Simulation summary

Q: What does r²SCAN give for HfZr3C4 [Pm-3m] (remark: doubtful: it includes the strain energy of another functional's geometry)?
A: The energy of mixing from ZrC and HfC in the Fm-3m structure is 2.300 meV/atom.